Calculations on BaCaTi2O6 (space group Cm, #8) (in the BaSrTi2O6 lattice) with DFT (PBEsol) yield a calculated lowest direct band-gap energy E_dir of 2.475 eV.

With DFT (PBEsol), we obtain for Mo3Co2Cu3 (space group R32, #155) an average volume per atom of 13 Å^3/atom.

With r2SCAN+rVV10, we obtain for WOBr2I2 (space group P1, #1) an electron effective mass m* of 0.49 m_e.

With ωB97X, we obtain for O (space group P4_2/mnm, #136) (at 3 GPa) a total magnetic moment per atom of 1.0 Bohr magnetons per atom.